Computed values

compound, space group, system, method, remark, surface energy σ [J/m2]
orthorhombic hafnium tantalum carbide (HfTa2C3), Immm, "(001) facet, 14.4 Å film", r²SCAN, -, 3.86
CoPdNi, P3m1, "(11-20) surface, 3.9 Å film", EAM (force field), -, 1.95
(11-20)-oriented rhombohedral ordered InP0.5Sb0.5 surface, R-3m, 6.0 Å film, r²SCAN, doubtful: it includes the strain energy of another functional's geometry, 0.60
tetragonal potassium palladium fluoride (K2PdF4), I4/mmm, "(001) facet, 19.2 Å film", PET-MAD-S 1.6 (machine-learned potential), -, 0.25